Crystal; Space group; Case; Method; Remark; Result
gaseous IrS2; -; name: iridium disulfide; ωB97M-V//ωB97X-D3(BJ); "not checked against measurements; spin-contaminated"; "vertical IP 9.02 eV; AEA 3.14 eV"
aqueous C10H12N2O8⁴⁻; -; "singlet; ligand, in any protonation state: ethylenediaminetetraacetate"; ωB97M-V/SMD//B3LYP-D4 with 12 explicit outer waters; -; average net IAO charge on all outer waters combined -1.11 e
freestanding (011)-oriented HfO2 thin film 8 cation layers thick, cut from the ferroelectric orthorhombic Pca2_1 phase; -; polar along c, peroxide formed by adding 1 O to each face of the 37 Å² cell; r2SCAN+rVV10; "not checked against measurements; it may have no barrier to the lower form; only metastable"; "mean Bader charge of the cations in cation layer 7 from the face the polarization points toward 2.66 e; mean Bader charge of the cations in cation layer 8 from the face the polarization points toward 2.60 e"
decomposition of surface-bound Ti(CH3NCH2) to Ti* and CH3NCH2* on Al-terminated Al3Ti (110); -; -; rev-vdW-DF2; this method missed its lab check; activation barrier relative to the adsorbed reactant 1.40 eV
InGaZnO4; P2/m; Al on Ga's site next to interstitial O, Ga and Zn ordered in rows, charge +1, spin 1/2, about Cs symmetry, nucleus: Al with 5 O at 1.81 to 1.95 Å, part of the defect, 1.95 Å from the atom with the most spin; PBEsol on HSE06 geometries; the isotropic part lacks core polarization; "isotropic ²⁷Al HFCC -6.03 MHz; ²⁷Al anisotropic hyperfine constant b (A∥ = a + 2b) 0.82 MHz"
the fourth transition state in the aqueous cleavage of the Ta-O bond of TaO(OH)2-OTaO(OH)2 (a cluster model of Ta2O5) by two HF; -; "3 further explicit waters, etchant at 1 mol/L, its parts already together, a path on which the metal first binds the new group; at this point: 2 H transfers"; B3LYP-D4/C-PCM; -; "d(Ta–O) for the bond to the leaving group 2.013 Å; imaginary frequency magnitude 281 cm^-1"
amorphous Ga2O3 (a-Ga2O3); -; "Ga atom (bonded to 6 O; 2.65 Å from the defect) at interstitial H (charge +1; as a hydroxyl; nearest metals Ga at 2.3 Å, Ga at 2.6 Å, Ga at 2.7 Å, Ga at 2.8 Å and Ga at 2.9 Å)"; r²SCAN; "not checked against measurements; a learned potential made the glass; includes a lasting rearrangement of the glass; without the cell's charged background, about 0.2 eV higher per unit of positive charge; with the core hole its sign may differ"; "initial-state Ga 1s core-level binding energy shift relative to the Ga average in the defect-free film -0.23 eV; defect-induced initial-state shift in the Ga 1s binding energy of the same atom 0.28 eV"
Ru_i in amorphous HfO2; -; q = +2, cell-to-cell mean; DD-PBE0 on r2SCAN geometries; "not checked against measurements; a learned potential made the glass; a lower path may be missing; a saddle is unconfirmed; an electronic state is unsure"; migration energy barrier to a distance of 10 Å, referenced to the lowest site 3.56 eV